1. Zn2SnO4 (P4122) with 12.5% Ti substitution for Sn (1.5×10²¹ cm⁻³), periodic neutral impurities, r2SCAN lattice of the undoped host, spin-orbit coupling neglected: LAK on r2SCAN geometries (remark: not checked against measurements) root-mean-square matrix element for electron scattering by dopants, multiplied by the cell volume, at wavevector transfer 0.81 Å⁻¹ and 1.69 eV from the band edge 49 eV Å³